DFT results

We ran WC on AuAgCl6 in P312 (remark: doubtful: the gap is so narrow that the bands may be crossed or inverted) and found that its calculated Eg^dir is 0.255 eV.